Task: estimate the r2SCAN on HSE06 geometries result for a N-site vacancy paired with Zr at the Al position in wurtzite aluminium nitride in P6$_3$mc (charge 0, spin 1, about Cs symmetry, nucleus: Zr with 4 N at 2.10 to 2.86 Å, part of the defect and with the most spin) (remark: hardly checked against measurements for such a metal; much of the isotropic part may be the PAW potential's error; the isotropic part is numerically unsure by about 3 MHz; the orbital term is left out, and may be large; the isotropic part lacks core polarization; in a test radical the isotropic part was over 25% off the all-electron value).
Answer: isotropic component of the ⁹¹Zr hyperfine tensor -17.3 MHz

Q: What does BEEF-vdW on rev-vdW-DF2 geometries give for an ordered monolayer of the thiol C11H22S (R-SH → RS* + H*, R = undec-10-enyl, H* on a surface anion) on bare rutile SnO2(110) (remark: not checked against measurements; sensitive to the slab's thickness; a small difference, which magnifies errors)?
A: The ΔE$_{rxn}$ per additional molecule for a coverage change from 2.33 to 3.11 nm⁻² (exothermic if negative) is -1.9 eV and the ΔE$_{rxn}$ per additional molecule for a coverage change from 3.11 to 4.66 nm⁻² (exothermic if negative) is -0.3 eV.

Task: estimate the r2SCAN ΔSCF on r2SCAN+rVV10 geometries result for a C atom (in C9H17N2O3Zr; bonded to 3 H and N; one of 3 alike) of the adsorbed product of the step O-Zr(C5H5)(NMe2)2* + O3 → O-Zr(C5H5)(NMe2)(NMeCH2-OOOH)* (earlier: ZrCp(NMe2)3 binds at O-H and loses NMe2 as HNMe2) on hydroxylated monoclinic ZrO$_2$ ($\bar{1}$11) facet with 4.5 μ-OH groups per nm² (surface coverage 0.75 nm⁻²) (remark: its lab check passed, but had no case like this; the product may have lower forms).
Answer: C 1s BE (vs. E$_{vac}$ of the adsorbate-free surface, one-point calibration to experiment) 289.94 eV

Q: What does DFT (r2SCAN) give for (111) cleavage with As replacing Si atoms at the fracture plane in elemental silicon (Si) in Fd$\bar{3}$m (Γ_As = 7.8 nm⁻² (1 per primitive 2D cell), cell charge q = 0, cleaved between atomic planes spaced by 2.36 Å) (remark: the guests' form in the crystal is probably only metastable)?
A: The energy per unit area to pull the two half-crystals rigidly apart by 0.25 Å is 0.138 J/m^2, the energy per unit area to pull the two half-crystals rigidly apart by 0.45 Å is 0.262 J/m^2, the energy per unit area to pull the two half-crystals rigidly apart by 0.65 Å is 0.366 J/m^2, the energy per unit area to pull the two half-crystals rigidly apart by 0.9 Å is 0.464 J/m^2, the energy per unit area to pull the two half-crystals rigidly apart by 1.4 Å is 0.549 J/m^2 and the energy per unit area to pull the two half-crystals rigidly apart by 2.2 Å is 0.600 J/m^2.

Task: estimate the TASK on r2SCAN+rVV10 geometries result for a ferroelectric o-phase (Pca21) Hf$_{0.5}$Zr$_{0.5}$O$_2$ (001) layer between two grounded O-terminated RuO$_2$ (100) contacts (8 cation planes thick, ordered alloy, rutile RuO2 strained to fit the film, abrupt single-domain model, polarization counted from cubic fluorite, with 1/2 O added for each outermost cation at its top interface, polarized away from the top interface) (remark: the same calculation in HSE06 missed its lab check; sensitive to spin; the film became distorted at an interface).
Answer: n-type Schottky barrier with polarisation pointing away from the interface 4.73 eV, n-type Schottky barrier with polarisation pointing towards the interface 2.66 eV, hole SBH at the interface on the tail side of the polarization vector 0.62 eV and Φ$_p$ (P pointing toward the interface) 2.69 eV

Task: estimate the DFT (r2SCAN) result for the P interstitial in titanium (Ti) in P6$_3$/mmc (preferred site, P with 6 Ti nearest neighbors, PH$_3$ as P source and H$_2$ as by-product) (remark: not checked against measurements).
Answer: solution energy E$_{sol}$ excluding zero-point energy -1.14 eV and heat of solution with zero-point correction -1.31 eV

Q: What does PBEsol on HSE06 geometries give for P at the N position paired with Fe at the Ga position in wurtzite gallium mononitride in P6$_3$mc (charge -1, spin 2, about Cs symmetry, nucleus: N with 4 Ga at 1.95 to 1.98 Å, 2.79 Å from the atom with the most spin)?
A: The isotropic ¹⁴N hfcc is 4.99 MHz, the ¹⁴N dipolar HFCC A$_{dip}$ (A∥ = A$_{iso}$ + 2A_dip) is 0.39 MHz, the quadrupolar coupling constant C$_Q$ for nitrogen-14 is 0.10 MHz and the net spin within the atom's Voronoi cell is 0.032 electrons.

Task: estimate the RPBE//r2SCAN+rVV10 result for the etch step *TaF2 + *F → TaF3(g) (the Ta is an adatom, and takes F from the terrace) on Ta(110) with its terrace covered by 7.3 F per nm² (simulation cell with a 1.23 nm² cross-section parallel to the surface) (remark: not checked against measurements; a structure isn't fully relaxed).
Answer: reaction energy to the separated products 2.39 eV, product desorption energy 1.80 eV and desorption energy of the gaseous product relative to its most stable adsorbed state found 2.28 eV

Task: estimate the harmonic transition-state theory on optB88-vdW//rev-vdW-DF2 result for the reaction AlFI* → AlF* + I* on Al-terminated NiAl(100) (remark: the same calculation in rev-vdW-DF2 missed its lab check on barriers; the saddle is mainly another motion than the bond's breaking).
Answer: log₁₀ of the forward rate constant k$_f$ (s⁻¹) at 200 °C 12.0, log₁₀ of the forward rate constant k$_f$ (s⁻¹) at 300 °C 12.0, log₁₀ of the forward rate constant k$_f$ (s⁻¹) at 400 °C 12.1 and base-10 logarithm of the per-site reverse rate constant in s⁻¹ at 300 °C and unit coverages 6.7

Task: estimate the TASK result for N on Si's site with added H near the interface of SiO2 on Si(001) (model 2) (0.8 Å into the amorphous SiO2 from interface 1) (remark: one site in one model; one charge is only metastable; includes a wider rearrangement of the stack; its rebonding leaves an atom further out short of a bond; its depth differs with its charge; the same calculation in HSE06 missed its lab check).
Answer: ε(+2/+1) − E$_{VBM}$, Si -0.17 eV, ε(+2/0) − E$_{VBM}$, Si -0.97 eV and ε(+1/0) − E$_{VBM}$, Si -1.77 eV

Task: estimate the hybrid DFT (HSE06) result for an O-site vacancy paired with S at the O position in m-hafnium(IV) oxide (charge +1, spin 1/2, on the O site with 3 Hf at a mean 2.08 Å and the O site with 3 Hf at a mean 2.08 Å, about C1 symmetry, nucleus: Hf with 7 O at 2.04 to 2.24 Å, 3.89 Å from the atom with the most spin).
Answer: net spin within the atom's Voronoi cell 0.006 electrons and d-orbital spin population in the atom's PAW sphere 0.006 electrons

Q: What does rev-vdW-DF2 give for CH2CHCH2 adsorbed on Al/Ir-terminated IrAl(110) precovered with 5.9 Al(CH3) per nm² (1.02 nm² cell)?
A: The net adsorbate charge (Bader partitioning of the electron density) is 0.01 e, the change in work function due to adsorption is 0.00 eV and the highest-frequency harmonic mode of the adsorbate is 3150 cm^-1.

Q: What does r2SCAN+rVV10 give for (0001)-oriented wurtzite Al$_{0.67}$Sc$_{0.33}$N between short-circuited titanium-terminated TiN(111) electrodes (8 cation planes thick, ordered alloy with zigzag chains of the rarer cation, rock-salt TiN strained to fit the film, abrupt single-domain model, polarized from bottom to top, with one added H atom in the layer of cation plane 4 from the bottom, one per 55 Å², neutral cell, planes counted from the interface that the polarization points away from) (remark: not checked against measurements; the electrode is strained by up to 5.6%)?
A: The average cation Bader charge in cation layer 7 is 2.22 e and the average cation Bader charge in cation layer 8 is 1.71 e.

Q: What does RPBE//r2SCAN+rVV10 give for the etch step *AlF2 + HF(g) → *AlF2-F + H (on 1 O) (HF splitting its H-F bond) on amorphous Al2O3 with 7.2 F per nm² (at a site with one Al that starts bonded to F at 1.65, F at 1.72, O at 1.79 and O at 1.82 Å, 1.11 nm² cell) (remark: not checked against measurements; one patch of a glass that a learned potential made; one site of one small amorphous model; other bonds change too; the surface is metastable, as it has a lower form)?
A: The energy of the same dissociation from the separated reactants to its lowest product found, which may be bonded otherwise than in the equation is -1.48 eV.

Q: What does transition-state theory on rev-vdW-DF2//r2SCAN+rVV10 give for the reaction AsH3(g) → AsH2* + H* (dissociative adsorption; AsH2 goes to the Ga atom and H to the As atom) at two bonded surface atoms (bare Ga and bare As) on clean GaAs(110) with its in-plane lattice constants changed by +1.5% (cell cross-section 1.39 nm² parallel to the surface) (remark: r2SCAN+rVV10 missed its lab check on barriers)?
A: The log10 of the rate in s⁻¹ per unoccupied site for gas-phase reactant at 1 Torr crossing the barrier at 400 °C is -2.2, the log10 of the rate in s⁻¹ per unoccupied site for gas-phase reactant at 1 Torr crossing the barrier at 550 °C is -1.3, the log10 of the rate in s⁻¹ per unoccupied site for gas-phase reactant at 1 Torr crossing the barrier at 700 °C is -0.6, the log10(k/s⁻¹) from the adsorbed state at 400 °C is 4.6, the log10(k/s⁻¹) from the adsorbed state at 550 °C is 6.0 and the log10(k/s⁻¹) from the adsorbed state at 700 °C is 7.0.

Q: What does harmonic transition-state theory on RPBE//rev-vdW-DF2 give for bond scission in HCOOH* to give HCO* and OH* on Mo(321) with a pre-existing N(CH$_3$)$_2$ adlayer of density 3.6 nm⁻² (1.11 nm² of surface per periodic cell) (remark: only an estimate, as no saddle converged)?
A: The log₁₀ of the forward rate constant k$_f$ (s⁻¹) at 200 °C is 12.0, the log₁₀ of the forward rate constant k$_f$ (s⁻¹) at 300 °C is 12.2, the log₁₀ of the forward rate constant k$_f$ (s⁻¹) at 400 °C is 12.3 and the base-10 logarithm of the per-site reverse rate constant in s⁻¹ at 300 °C and unit coverages is -2.8.